DFT results

## TiN(100) (bare) versus OH-terminated a-SiO₂ at 4.1 per nm², initial uptake of bis(ethylbenzene)molybdenum after the inhibitor butanal (100 Pa; a layer with a one-molecule gap in each cell wherever it stays), under 10 Pa of precursor
transition-state theory on optB88-vdW//r2SCAN+rVV10 (no better than guessing on published processes) results
remark: r2SCAN+rVV10 missed its lab check on sticking probabilities; first steps on ideal surfaces, not a film's selectivity; one patch of a glass that a learned potential made; the limits are for a further step that takes 1 s or no time; the slab has a lower form; this approach missed its lab check on selectivity; uptake on SiO2 is rough; uptake on TiN(100) is rough
lower limit of log10 of the uptake rate on TiN(100) over that on SiO2 (150 °C): -16.1
lower limit of log10 of the uptake rate on TiN(100) over that on SiO2 (250 °C): -11.5
lower limit of log10 of the uptake rate on TiN(100) over that on SiO2 (350 °C): -9.2
upper limit of log10 of the uptake rate on TiN(100) over that on SiO2 (150 °C): -12.9
upper limit of log10 of the uptake rate on TiN(100) over that on SiO2 (250 °C): -7.2
upper limit of log10 of the uptake rate on TiN(100) over that on SiO2 (350 °C): -3.3